Simulation summary

Calculations on trifluoroacetylacetone (enol) adsorbed on bare Si(100), with buckled dimers (p(2×2)) (molecular adsorption, coverage 0.85 nm⁻²) with r²SCAN+rVV10 (remark: this method missed its lab check) yield an adsorption energy, negative when adsorption is favourable of -2.96 eV.

Calculations on HfCl4 on Si-CH3-terminated α-cristobalite SiO2(101) (4.9 Si-CH3 per nm²) (molecular adsorption, coverage 0.61 nm⁻²) with RPA@PBEsol//r²SCAN+rVV10 (remark: not checked against measurements) yield an adsorption energy, negative when adsorption is favourable of -0.24 eV.

With optB88-vdW//rev-vdW-DF2, we obtain for Ru(PhEt)(chd) adsorbed on Ru(0001) precovered with 3.8 NH per nm² (1.59 nm² cell, PhEt: ethylbenzene, chd: 1,3-cyclohexadiene) (remark: the same calculation in rev-vdW-DF2 missed its lab check on clean surfaces) a surface binding energy of the adsorbate, E_b (negative if bound) of -1.25 eV and an adsorption energy relative to that on the clean surface (positive = destabilized) of 0.60 eV.

With HSE06-D3//r²SCAN+rVV10, we obtain for Ge(OEt)4 adsorbed on hydroxylated α-Al2O3(0001), with 15.3 bridging OH per nm² (coverage 0.73 per nm², intact) (remark: not checked against measurements) an adsorption energy, negative when adsorption is favourable of -1.25 eV.

Calculations on ZrCl4 on aminated m-HfO2(001) with 3.8 nm⁻² of bridging NH2 and 3.8 nm⁻² of bridging OH (molecular adsorption, coverage 0.95 nm⁻²) with RPBE-D3//r²SCAN+rVV10 (remark: not checked against measurements; the surface is metastable, as it has a lower form) yield an adsorption energy, negative when adsorption is favourable of -1.81 eV.

Calculations on β-phase Si3N4(0001) with 6.0 NH2 and 6.0 NH per square nanometre and SiI4 adsorbed on it (molecular adsorption, coverage 0.67 nm⁻²) with HSE06-D3//r²SCAN+rVV10 (remark: not checked against measurements) yield an adsorption energy, negative when adsorption is favourable of -0.76 eV.

Calculations on (benzene)(1,3-cyclohexadiene)ruthenium adsorbed on hydroxylated monoclinic ZrO2(-111), with 4.5 bridging OH per nm² (molecular adsorption, coverage 0.75 nm⁻²) with rev-vdW-DF2//r²SCAN+rVV10 (remark: not checked against measurements) yield an adsorption energy, negative when adsorption is favourable of -0.76 eV.

With rev-vdW-DF2, we obtain for MoO2 adsorbed on Mo(110) precovered with 10.7 O per nm² (1.12 nm² cell) (remark: this method missed its lab check on clean surfaces; the layer rearranges into a higher form than its reference, and a lower one may exist; the layer has a lower arrangement that the search missed) a surface binding energy of the adsorbate, E_b (negative if bound) of -4.23 eV.